DFT results

Compound	System	Theory	Remark	Result
methylated a-SiO2 (SiOCH model) with 2.8 Si-CH3 and 1.4 OH per nm²	full inhibitor layer of octylphosphonic acid (bound by OctPO3H2 + OH* → PC8H18O3* + H2O), A = 1.45 nm², θ = 0.7 molecules nm⁻²	r2SCAN+rVV10	another form might fill its gaps; one patch of a glass that a learned potential made; the slab may have a lower form	mean length of the O-Si bonds to the surface 1.63 Å; mean Bader charge of a molecule's largest adsorbed fragment -0.84 e; change in the cell's dipole moment from the uninhibited surface (positive if its positive end points outward) 0.15 e Å
Si(100)-2×1:H, with a single H on every dimer atom	full inhibitor layer of butylphosphonic acid (bound by BuPO3H2 + H* → PC4H10O3* + H2), A = 1.18 nm², θ = 5.1 molecules nm⁻²	r2SCAN+rVV10	this layer may not form	mean length of the O-Si bonds to the surface 1.68 Å; change in the cell's dipole moment from the uninhibited surface (positive if its positive end points outward) 0.43 e Å